Simulation summary

At the HSE06 level, a carbon–silicon divacancy in 3C-silicon carbide (F-43m) (3C polytype, charge 0, spin 1, about C3v symmetry, nucleus: C with 4 Si at 1.88 to 1.91 Å, 2.98 Å from the atom with the most spin, mean of 6 alike) shows a smallest-magnitude principal value of the ¹³C hyperfine tensor of 4.70 MHz, a middle principal component of the carbon-13 HFC tensor (ordered by magnitude) of 4.74 MHz, an A(¹³C) principal value (largest in magnitude) of 9.61 MHz and a core polarisation term of the ¹³C isotropic HFCC of -1.56 MHz.